First-principles data

crystal & space group & case & functional & remark & result & experiment \\
\hline
NbNO & I41md & - & PET-OMAD-S (machine-learned potential) & - & average lattice thermal conductivity at 300 K 5.468 W/m·K; κ_lat ⊥ c at 300 K 7.106 W/m·K; phonon thermal conductivity along the c-axis at 300 K 2.192 W/m·K; directionally averaged lattice thermal conductivity at 300 K without isotope scattering 5.469 W/m·K & - \\
ordered HgSn0.5Ge0.5As2 & I-4 & - & r²SCAN & doubtful; metallic, and in good metals electrons carry most of the heat; the lattice part leaves out scattering by electrons, so may be too high & average lattice thermal conductivity at 300 K 1.092 W/m·K; phonon thermal conductivity along the c-axis at 300 K 0.985 W/m·K; directionally averaged lattice thermal conductivity at 300 K without isotope scattering 1.096 W/m·K & - \\
zinc-blende BeTe & - & +0.5% uniaxial strain parallel to [001] & PET-MAD-S 1.6 (machine-learned potential) & - & average lattice thermal conductivity at 300 K 74.63 W/m·K; κ_lat ⊥ c at 300 K 74.14 W/m·K; phonon thermal conductivity along the c-axis at 300 K 75.60 W/m·K; directionally averaged lattice thermal conductivity at 300 K without isotope scattering 124.3 W/m·K & - \\
BiO2 & C2/c & - & GGA-PBEsol & doubtful: two programs disagree under PBEsol & average lattice thermal conductivity at 300 K 3.426 W/m·K; directionally averaged lattice thermal conductivity at 300 K without isotope scattering 3.427 W/m·K & - \\
wurtzite BeO & P63mc & -0.75% uniaxial strain along [0001] & PET-OMAD-S (machine-learned potential) & - & average lattice thermal conductivity at 300 K 337.6 W/m·K; κ_lat ⊥ c at 300 K 336.2 W/m·K; phonon thermal conductivity along the c-axis at 300 K 340.2 W/m·K; directionally averaged lattice thermal conductivity at 300 K without isotope scattering 344.2 W/m·K & unstrained BeO (P63mc): thermal conductivity 240 W/(m K) (99.5% pure ceramic), thermal conductivity 250 W/(m K) (substrate); unstrained BeO (bromellite, P63mc): thermal conductivity 370 W/(m K) (in the basal plane) \\
Sr6ZrO8 & Fm-3m & at 4 GPa & PET-OMat-S+D3(BJ) (machine-learned potential) & - & average lattice thermal conductivity at 300 K 7.014 W/m·K; directionally averaged lattice thermal conductivity at 300 K without isotope scattering 7.040 W/m·K & - \\
MgTe & R-3m & -3% uniaxial strain along [11-20] & PET-OMAD-S+D3(BJ) (machine-learned potential) & - & average lattice thermal conductivity at 300 K 3.807 W/m·K; κ_lat ⊥ c at 300 K 4.755 W/m·K; phonon thermal conductivity along the c-axis at 300 K 1.910 W/m·K; directionally averaged lattice thermal conductivity at 300 K without isotope scattering 3.889 W/m·K & - \\
Ga3B2As5 & R3m & - & PET-OMat-S (machine-learned potential) & - & average lattice thermal conductivity at 300 K 17.09 W/m·K; κ_lat ⊥ c at 300 K 19.23 W/m·K; directionally averaged lattice thermal conductivity at 300 K without isotope scattering 17.45 W/m·K & - \\
CdHgS2 & P-4m2 & 1 + 1 superlattice & PET-MAD-S 1.6 (machine-learned potential) & - & average lattice thermal conductivity at 300 K 0.962 W/m·K; κ_lat ⊥ c at 300 K 1.094 W/m·K; phonon thermal conductivity along the c-axis at 300 K 0.697 W/m·K; directionally averaged lattice thermal conductivity at 300 K without isotope scattering 0.970 W/m·K & - \\
Al2GaP3 & P3m1 & - & PET-MAD-S 1.6+D3(BJ) (machine-learned potential) & - & average lattice thermal conductivity at 300 K 53.75 W/m·K; κ_lat ⊥ c at 300 K 60.93 W/m·K; phonon thermal conductivity along the c-axis at 300 K 39.40 W/m·K; directionally averaged lattice thermal conductivity at 300 K without isotope scattering 55.08 W/m·K & - \\
Mg2HgZnSe4 & P-4m2 & - & r²SCAN & doubtful: two programs disagree under PBEsol & average lattice thermal conductivity at 300 K 2.102 W/m·K; κ_lat ⊥ c at 300 K 2.748 W/m·K; directionally averaged lattice thermal conductivity at 300 K without isotope scattering 2.173 W/m·K & - \\
SeZn & - & - & r²SCAN & - & average lattice thermal conductivity at 300 K 18.93 W/m·K; directionally averaged lattice thermal conductivity at 300 K without isotope scattering 20.10 W/m·K & thermal conductivity 0.19 W/(cm K) (298 K) \\
CdI2-type HfS2 & - & shear strain of +3% between the [1-100] and [11-20] directions & PET-OMAD-S+D3(BJ) (machine-learned potential) & - & average lattice thermal conductivity at 300 K 11.84 W/m·K; κ_lat ⊥ c at 300 K 15.94 W/m·K; phonon thermal conductivity along the c-axis at 300 K 3.623 W/m·K; directionally averaged lattice thermal conductivity at 300 K without isotope scattering 11.94 W/m·K & - \\
wurtzite ZnTe & P63mc & -0.75% uniaxial strain along [11-20] & r²SCAN & doubtful: the differences between the cells may be largely numerical noise or rounding & average lattice thermal conductivity at 300 K 16.88 W/m·K; κ_lat ⊥ c at 300 K 17.20 W/m·K; phonon thermal conductivity along the c-axis at 300 K 16.25 W/m·K; directionally averaged lattice thermal conductivity at 300 K without isotope scattering 17.51 W/m·K & unstrained ZnTe (F-43m): thermal conductivity 0.18 W/(cm K) (300 K, lattice part); unstrained ZnTe (cubic, F-43m): thermal conductivity 0.18 W/(cm K) (300 K) \\
Mg2O3Zn & Immm & shear strain of +3.6% between the [010] and [100] directions & r²SCAN & - & average lattice thermal conductivity at 300 K 17.36 W/m·K; directionally averaged lattice thermal conductivity at 300 K without isotope scattering 17.84 W/m·K & - \\
ordered MgTe0.75S0.25 & P-43m & - & PET-MAD-S 1.6 (machine-learned potential) & - & average lattice thermal conductivity at 300 K 13.05 W/m·K; directionally averaged lattice thermal conductivity at 300 K without isotope scattering 14.09 W/m·K & - \\
Zn2TeS & Pmc21 & - & r²SCAN & - & average lattice thermal conductivity at 300 K 12.76 W/m·K; directionally averaged lattice thermal conductivity at 300 K without isotope scattering 13.56 W/m·K & - \\
In3AsSb2 & I-4m2 & - & PET-MAD-S 1.6 (machine-learned potential) & - & average lattice thermal conductivity at 300 K 11.17 W/m·K; κ_lat ⊥ c at 300 K 11.99 W/m·K; phonon thermal conductivity along the c-axis at 300 K 9.533 W/m·K; directionally averaged lattice thermal conductivity at 300 K without isotope scattering 11.21 W/m·K & - \\
YBiO3 & R-3 & - & PET-OMat-S (machine-learned potential) & - & average lattice thermal conductivity at 300 K 2.660 W/m·K; κ_lat ⊥ c at 300 K 2.735 W/m·K; phonon thermal conductivity along the c-axis at 300 K 2.512 W/m·K; directionally averaged lattice thermal conductivity at 300 K without isotope scattering 2.661 W/m·K & - \\
hexagonal GaInO3 & - & - & PET-OMat-S (machine-learned potential) & - & average lattice thermal conductivity at 300 K 16.36 W/m·K; κ_lat ⊥ c at 300 K 17.57 W/m·K; phonon thermal conductivity along the c-axis at 300 K 13.96 W/m·K; directionally averaged lattice thermal conductivity at 300 K without isotope scattering 16.43 W/m·K & - \\
Al2As3Ga & P3m1 & under biaxial strain of -1% in the (10-10) plane & PET-MAD-S 1.6 (machine-learned potential) & - & average lattice thermal conductivity at 300 K 45.46 W/m·K; κ_lat ⊥ c at 300 K 49.75 W/m·K; phonon thermal conductivity along the c-axis at 300 K 36.86 W/m·K; directionally averaged lattice thermal conductivity at 300 K without isotope scattering 46.02 W/m·K & - \\
AsLi3 & P6_3/mmc & - & GGA-PBEsol & - & average lattice thermal conductivity at 300 K 3.066 W/m·K; κ_lat ⊥ c at 300 K 3.088 W/m·K; phonon thermal conductivity along the c-axis at 300 K 3.022 W/m·K; directionally averaged lattice thermal conductivity at 300 K without isotope scattering 3.079 W/m·K & - \\
Mg2PN3 & Cmc21 & -1% biaxial strain in the (100) plane & PET-OMat-S (machine-learned potential) & - & average lattice thermal conductivity at 300 K 22.94 W/m·K; directionally averaged lattice thermal conductivity at 300 K without isotope scattering 23.51 W/m·K & - \\
ordered In0.5Ga0.5P0.75As0.25 & R3m & - & PET-OMAD-S (machine-learned potential) & - & average lattice thermal conductivity at 300 K 25.11 W/m·K; κ_lat ⊥ c at 300 K 27.21 W/m·K; directionally averaged lattice thermal conductivity at 300 K without isotope scattering 25.45 W/m·K & - \\
beta-Ga2O3 & - & P = 5 GPa & PET-OMat-S (machine-learned potential) & - & average lattice thermal conductivity at 300 K 16.51 W/m·K; directionally averaged lattice thermal conductivity at 300 K without isotope scattering 16.69 W/m·K & Ga2O3 (β, C2/m) at ambient pressure: thermal conductivity 21 W/(m K) \\
Ga3PSb2 & Pmm2 & - & PET-OMat-S (machine-learned potential) & - & average lattice thermal conductivity at 300 K 10.93 W/m·K; directionally averaged lattice thermal conductivity at 300 K without isotope scattering 11.10 W/m·K & - \\
chalcopyrite AlLiTe2 & - & - & PET-OMat-S (machine-learned potential) & - & average lattice thermal conductivity at 300 K 5.642 W/m·K; κ_lat ⊥ c at 300 K 5.135 W/m·K; phonon thermal conductivity along the c-axis at 300 K 6.655 W/m·K; directionally averaged lattice thermal conductivity at 300 K without isotope scattering 5.820 W/m·K & - \\
Se2Si & I-42d & - & GGA-PBEsol & - & average lattice thermal conductivity at 300 K 4.517 W/m·K; κ_lat ⊥ c at 300 K 4.158 W/m·K; phonon thermal conductivity along the c-axis at 300 K 5.236 W/m·K; directionally averaged lattice thermal conductivity at 300 K without isotope scattering 4.692 W/m·K & - \\
LiNbO6Te & R3 & - & r²SCAN & - & average lattice thermal conductivity at 300 K 12.49 W/m·K; κ_lat ⊥ c at 300 K 11.11 W/m·K; phonon thermal conductivity along the c-axis at 300 K 15.25 W/m·K; directionally averaged lattice thermal conductivity at 300 K without isotope scattering 12.60 W/m·K & - \\
ordered Mg0.5Zn0.5O & Cmmm & under biaxial strain of +1.5% in the (001) plane & PET-OMAD-S (machine-learned potential) & - & average lattice thermal conductivity at 300 K 26.00 W/m·K; directionally averaged lattice thermal conductivity at 300 K without isotope scattering 27.46 W/m·K & - \\
Mg5O6Zn & R32 & under biaxial strain of -0.5% in the (0001) plane & PET-OMat-S (machine-learned potential) & - & average lattice thermal conductivity at 300 K 20.19 W/m·K; κ_lat ⊥ c at 300 K 14.81 W/m·K; phonon thermal conductivity along the c-axis at 300 K 30.95 W/m·K; directionally averaged lattice thermal conductivity at 300 K without isotope scattering 20.79 W/m·K & - \\
Ag4Te4Ti & I-42m & - & PET-OMAD-S+D3(BJ) (machine-learned potential) & doubtful & average lattice thermal conductivity at 300 K 0.604 W/m·K; κ_lat ⊥ c at 300 K 0.663 W/m·K; phonon thermal conductivity along the c-axis at 300 K 0.485 W/m·K; directionally averaged lattice thermal conductivity at 300 K without isotope scattering 0.606 W/m·K & - \\